PET-OMAD-S+D3(BJ) (machine-learned potential) gives monoclinic Ba2GeS8SiSr2 (Pm) an E_form of -1.72 eV/atom.

DFT (PBEsol) gives tetragonal AgIn2LiSe4 (I-4) a V/N of 26.5 Å3/atom.

DFT (PBEsol) gives orthorhombic O4SiSn (Cmmm) an E_form of -2.17 eV/atom.

DFT (r2SCAN) gives orthorhombic MnNi3Sc2 (Cmmm) (uniaxial [001] strain of +0.8%) a net magnetization of 0.74 μB/atom.

r2SCAN+rVV10 gives orthorhombic AsCuTe (Pbcn) a calculated energy band gap of 0.00 eV.

DFT (r2SCAN) predicts that ilmenite-type ZnSnO3 (R-3) (-3% uniaxial strain along [0001]) has a hole effective mass (harmonic mean over directions) of 2.984 mₑ, a strain energy E_s of 6.222 meV per atom and a uniaxial stress (tension positive) of -5.519 GPa.

DFT (r2SCAN) predicts that tetragonal Al8Mn4U (I4/mmm) has a calculated energy band gap of 0.00 eV.

TPSS gives orthorhombic As3B6InN4 (Imm2) ((010) in-plane biaxial strain of -2.4%) a near-Fermi-level density of states (DOS, window half-width ≈ 0.4 eV) of 0.066 states/eV per atom.

PET-OMat-S (machine-learned potential) gives tetragonal Na2O6RuSc (P4/mmm) (P4/mmm-type order, 33% pairs of dissimilar atoms) an energy relative to the ordered Fm-3m structure of 147.7 meV per atom.

SOGGA gives monoclinic NbS4Te4W3 (Pm) a near-Fermi-level density of states (DOS, window half-width ≈ 0.4 eV) of 0.308 states/eV per atom.

LAK gives Y3As2Bi (P-3m1) (P3m1 order with 33% unlike pairs) (remark: doubtful: it includes the strain energy of another functional's geometry) an E_form of -1.38 eV/atom.

SCAN gives Pd2AuAgSn4 (P-3m1) a V/N of 20.9 Å3/atom.